[r2SCAN] BaNi3Zn2 [P6/mmm, hexagonal], neutral interstitial Ne, calculated in a cell of 36 atoms: density of electronic states g(E) within roughly 0.4 eV on either side of the Fermi level = 0.465 states/eV per atom
[PBEsol] Ca6Zn5Ga [C2/m]: density of electronic states g(E) within roughly 0.4 eV on either side of the Fermi level = 0.604 states/eV per atom
[HSE12s] Ag3BiSe4 [Pmn2_1, orthorhombic], neutral Se vacancy defect (site 1 of 3), calculated in a cell of 32 atoms (remark: doubtful: the cells may differ in a second way, such as a distortion that only some of them made, so their differences needn't come from the stated change): density of electronic states g(E) within roughly 0.4 eV on either side of the Fermi level = 0.448 states/eV per atom
[OFR2] NbFe2In [Fm-3m, cubic], neutral antisite In on the Fe sublattice, calculated in a cell of 32 atoms (remark: doubtful): density of electronic states g(E) within roughly 0.4 eV on either side of the Fermi level = 0.469 states/eV per atom, spin polarization ratio near the Fermi energy = 6.54 %, total spin magnetic moment of the cell = 1.101 Bohr magnetons, largest on-site spin moment = 1.770 Bohr magnetons
[LDA] TiCu7Au2 [C2/m, monoclinic]: density of electronic states g(E) within roughly 0.4 eV on either side of the Fermi level = 0.460 states/eV per atom
[BEEF-vdW] ScPt6Zn [P4/mmm, tetragonal], Ag atom occupying a Zn lattice site, 1/4 substitution: density of electronic states g(E) within roughly 0.4 eV on either side of the Fermi level = 0.804 states/eV per atom
[r2SCAN+SOC] Pt9Sn2Bi [P4/mmm, tetragonal], neutral antisite Bi on the Pt sublattice (site 4 of 4), calculated in a cell of 24 atoms: density of electronic states g(E) within roughly 0.4 eV on either side of the Fermi level = 0.516 states/eV per atom
[r2SCAN] Ca2Cu4PtGe3 [C222, orthorhombic], Al atom occupying a Ge lattice site (4-fold site), 1/9 substitution: density of electronic states g(E) within roughly 0.4 eV on either side of the Fermi level = 0.375 states/eV per atom
[PBEsol] Cu3Ga8Ge4 [C2, monoclinic]: density of electronic states g(E) within roughly 0.4 eV on either side of the Fermi level = 0.312 states/eV per atom, mixing energy relative to CuGe4 and CuGa4 in the P3121 structure = -27.22 meV atom⁻¹
[SOGGA] Ru6NiAl7 [R-3, rhombohedral]: density of electronic states g(E) within roughly 0.4 eV on either side of the Fermi level = 0.702 states/eV per atom
[WC] Ti2V5W5 [P3m1, trigonal]: density of electronic states g(E) within roughly 0.4 eV on either side of the Fermi level = 1.209 states/eV per atom
[LDA] CaV2Ga4 [I4/mmm]: density of electronic states g(E) within roughly 0.4 eV on either side of the Fermi level = 0.707 states/eV per atom
[AM05] Sr4GaSi3 [Pmm2], Al substituting for Si (site 1 of 3), 1 in 12: density of electronic states g(E) within roughly 0.4 eV on either side of the Fermi level = 0.438 states/eV per atom
[GFN1-xTB (tight binding)] SnTiNb2S8 [C2, monoclinic], Li atom occupying a Sn lattice site, 1/4 substitution: density of electronic states g(E) within roughly 0.4 eV on either side of the Fermi level = 0.806 states/eV per atom
[PBEsol] tetragonal rutile VO2: density of electronic states g(E) within roughly 0.4 eV on either side of the Fermi level = 0.548 states/eV per atom, spin polarization ratio near the Fermi energy = 69.05 %, largest on-site spin moment = 1.015 Bohr magnetons
[PBEsol] Fr8Pd4Sb3As [Imm2, orthorhombic]: density of electronic states g(E) within roughly 0.4 eV on either side of the Fermi level = 0.646 states/eV per atom, mixing energy relative to Fr2PdAs and Fr2PdSb in the Amm2 structure = 6.239 meV atom⁻¹